Computed values

[r2SCAN] Ir4Rh (#87): bare intraband plasma frequency ħω_p = 9.38 eV, minimum Drude plasma frequency over polarization directions = 9.29 eV, plasmonic figure of merit −ε′/ε″ at 633 nm = 0.67, absorptance averaged over the solar spectrum in the opaque limit = 20 %, visible transmittance T_vis at a film thickness of 10 nm = 9 %, hyperbolic spectral bandwidth Δ(ħω) = 0.00 eV
[r2SCAN] Ca3Mg7Ag4 (C2/m): bare intraband plasma frequency ħω_p = 4.80 eV, minimum Drude plasma frequency over polarization directions = 3.96 eV, lowest plasmon energy = 9.86 eV, plasmonic figure of merit −ε′/ε″ at 633 nm = 2.6, absorptance averaged over the solar spectrum in the opaque limit = 16 %, visible transmittance T_vis at a film thickness of 10 nm = 43 %
[r2SCAN] Al2AuCu8 (#12): bare intraband plasma frequency ħω_p = 7.17 eV, minimum Drude plasma frequency over polarization directions = 6.86 eV, lowest plasmon energy = 11.16 eV, plasmonic figure of merit −ε′/ε″ at 633 nm = 2.1, absorptance averaged over the solar spectrum in the opaque limit = 21 %, visible transmittance T_vis at a film thickness of 10 nm = 41 %
[r2SCAN] fcc yttrium: bare intraband plasma frequency ħω_p = 4.09 eV, lowest plasmon energy = 6.07 eV, plasmonic figure of merit −ε′/ε″ at 633 nm = 0.24, absorptance averaged over the solar spectrum in the opaque limit = 41 %, visible transmittance T_vis at a film thickness of 10 nm = 29 %, average interband ε₂ between 800 and 2500 nm = 27
[r2SCAN] Ba2CaIn3Pt4 (#115): bare intraband plasma frequency ħω_p = 3.80 eV, minimum Drude plasma frequency over polarization directions = 3.26 eV, lowest plasmon energy = 10.21 eV, plasmonic figure of merit −ε′/ε″ at 633 nm = 0.44, absorptance averaged over the solar spectrum in the opaque limit = 42 %, visible transmittance T_vis at a film thickness of 10 nm = 42 %
[r2SCAN] Co9MoTa2 (#123): bare intraband plasma frequency ħω_p = 3.51 eV, minimum Drude plasma frequency over polarization directions = 3.19 eV, lowest plasmon energy = 10.53 eV, absorptance averaged over the solar spectrum in the opaque limit = 37 %, visible transmittance T_vis at a film thickness of 10 nm = 8 %, hyperbolic spectral bandwidth Δ(ħω) = 0.00 eV
[r2SCAN] Cu3GaLa2 (#25): bare intraband plasma frequency ħω_p = 3.78 eV, minimum Drude plasma frequency over polarization directions = 3.01 eV, lowest plasmon energy = 12.19 eV, plasmonic figure of merit −ε′/ε″ at 633 nm = 1.0, absorptance averaged over the solar spectrum in the opaque limit = 34 %, visible transmittance T_vis at a film thickness of 10 nm = 41 %
[r2SCAN] Si10TaW4 (#139): bare intraband plasma frequency ħω_p = 3.13 eV, minimum Drude plasma frequency over polarization directions = 2.31 eV, absorptance averaged over the solar spectrum in the opaque limit = 55 %, visible transmittance T_vis at a film thickness of 10 nm = 23 %, hyperbolic spectral bandwidth Δ(ħω) = 0.00 eV, average interband ε₂ between 800 and 2500 nm = 9.3
[r2SCAN] InRu3V2 (#123): bare intraband plasma frequency ħω_p = 3.32 eV, minimum Drude plasma frequency over polarization directions = 1.50 eV, lowest plasmon energy = 13.09 eV, absorptance averaged over the solar spectrum in the opaque limit = 39 %, visible transmittance T_vis at a film thickness of 10 nm = 10 %, hyperbolic spectral bandwidth Δ(ħω) = 0.00 eV
[r2SCAN] YZnGe (P-6m2): bare intraband plasma frequency ħω_p = 4.35 eV, minimum Drude plasma frequency over polarization directions = 3.92 eV, lowest plasmon energy = 0.92 eV, interband absorption edge = 1.01 eV, optical transparency window width ΔE above the plasmon = 0.08 eV, absorptance averaged over the solar spectrum in the opaque limit = 53 %
[r2SCAN] In3NiRh2Sc3 (#189): bare intraband plasma frequency ħω_p = 3.67 eV, minimum Drude plasma frequency over polarization directions = 3.23 eV, lowest plasmon energy = 12.08 eV, absorptance averaged over the solar spectrum in the opaque limit = 42 %, visible transmittance T_vis at a film thickness of 10 nm = 24 %, hyperbolic spectral bandwidth Δ(ħω) = 0.00 eV
[r2SCAN] Nb4O6Sr (#123): bare intraband plasma frequency ħω_p = 3.06 eV, minimum Drude plasma frequency over polarization directions = 0.62 eV, lowest plasmon energy = 13.32 eV, absorptance averaged over the solar spectrum in the opaque limit = 55 %, visible transmittance T_vis at a film thickness of 10 nm = 40 %, hyperbolic spectral bandwidth Δ(ħω) = 0.10 eV
[r2SCAN] Ba2RuNbO6 (Fm-3m): bare intraband plasma frequency ħω_p = 2.17 eV, lowest plasmon energy = 0.85 eV, optical transparency window width ΔE above the plasmon = 1.07 eV, absorptance averaged over the solar spectrum in the opaque limit = 75 %, visible transmittance T_vis at a film thickness of 10 nm = 57 %, average interband ε₂ between 800 and 2500 nm = 0.08
[r2SCAN] GaNbNi6 (#187): bare intraband plasma frequency ħω_p = 2.19 eV, minimum Drude plasma frequency over polarization directions = 1.79 eV, lowest plasmon energy = 16.23 eV, plasmonic figure of merit −ε′/ε″ at 633 nm = 0.08, absorptance averaged over the solar spectrum in the opaque limit = 37 %, visible transmittance T_vis at a film thickness of 10 nm = 13 %
[r2SCAN] RhPd2AgIn4 (R-3m): bare intraband plasma frequency ħω_p = 6.47 eV, minimum Drude plasma frequency over polarization directions = 5.65 eV, lowest plasmon energy = 11.35 eV, plasmonic figure of merit −ε′/ε″ at 633 nm = 0.41, absorptance averaged over the solar spectrum in the opaque limit = 36 %, visible transmittance T_vis at a film thickness of 10 nm = 38 %
[r2SCAN] InMg3Pt12 (#123): bare intraband plasma frequency ħω_p = 5.08 eV, minimum Drude plasma frequency over polarization directions = 4.36 eV, lowest plasmon energy = 19.74 eV, plasmonic figure of merit −ε′/ε″ at 633 nm = 0.08, absorptance averaged over the solar spectrum in the opaque limit = 32 %, visible transmittance T_vis at a film thickness of 10 nm = 14 %
[r2SCAN] CaScCu2 (P4/mmm): bare intraband plasma frequency ħω_p = 5.06 eV, minimum Drude plasma frequency over polarization directions = 4.38 eV, lowest plasmon energy = 11.75 eV, plasmonic figure of merit −ε′/ε″ at 633 nm = 0.39, absorptance averaged over the solar spectrum in the opaque limit = 39 %, visible transmittance T_vis at a film thickness of 10 nm = 45 %
[r2SCAN+rVV10] La3Sb2Se (Immm): bare intraband plasma frequency ħω_p = 3.42 eV, minimum Drude plasma frequency over polarization directions = 3.34 eV, lowest plasmon energy = 1.05 eV, optical transparency window width ΔE above the plasmon = 0.31 eV, absorptance averaged over the solar spectrum in the opaque limit = 64 %, visible transmittance T_vis at a film thickness of 10 nm = 45 %
[r2SCAN] Cu2SnY (#194): bare intraband plasma frequency ħω_p = 4.16 eV, minimum Drude plasma frequency over polarization directions = 2.83 eV, lowest plasmon energy = 13.45 eV, absorptance averaged over the solar spectrum in the opaque limit = 48 %, visible transmittance T_vis at a film thickness of 10 nm = 27 %, hyperbolic spectral bandwidth Δ(ħω) = 0.00 eV
[r2SCAN] CuScZn4 (#51): bare intraband plasma frequency ħω_p = 4.87 eV, minimum Drude plasma frequency over polarization directions = 3.69 eV, lowest plasmon energy = 12.84 eV, plasmonic figure of merit −ε′/ε″ at 633 nm = 0.17, absorptance averaged over the solar spectrum in the opaque limit = 37 %, visible transmittance T_vis at a film thickness of 10 nm = 21 %
[r2SCAN] FeNiRh6 (#123): bare intraband plasma frequency ħω_p = 6.31 eV, minimum Drude plasma frequency over polarization directions = 6.14 eV, lowest plasmon energy = 8.84 eV, plasmonic figure of merit −ε′/ε″ at 633 nm = 0.71, absorptance averaged over the solar spectrum in the opaque limit = 22 %, visible transmittance T_vis at a film thickness of 10 nm = 11 %
[r2SCAN] GeHf2Zr (#63): bare intraband plasma frequency ħω_p = 3.38 eV, minimum Drude plasma frequency over polarization directions = 2.12 eV, lowest plasmon energy = 17.92 eV, plasmonic figure of merit −ε′/ε″ at 633 nm = 0.02, absorptance averaged over the solar spectrum in the opaque limit = 46 %, visible transmittance T_vis at a film thickness of 10 nm = 25 %
[r2SCAN] Co5Rh (#65): bare intraband plasma frequency ħω_p = 6.72 eV, minimum Drude plasma frequency over polarization directions = 6.64 eV, plasmonic figure of merit −ε′/ε″ at 633 nm = 0.30, absorptance averaged over the solar spectrum in the opaque limit = 30 %, visible transmittance T_vis at a film thickness of 10 nm = 18 %, hyperbolic spectral bandwidth Δ(ħω) = 0.00 eV
[r2SCAN] AgAuCa2 (#26): bare intraband plasma frequency ħω_p = 4.17 eV, minimum Drude plasma frequency over polarization directions = 3.49 eV, lowest plasmon energy = 8.39 eV, plasmonic figure of merit −ε′/ε″ at 633 nm = 0.81, absorptance averaged over the solar spectrum in the opaque limit = 32 %, visible transmittance T_vis at a film thickness of 10 nm = 42 %